Computed values

GFN1-xTB (tight binding) run on Ni3Co2Si10 in Immm, No. 71, ε_biax = +2.4% in the (001) plane finished: strain energy per atom = 7.052 meV/atom, mean in-plane stress (negative in compression) = 3.155 GPa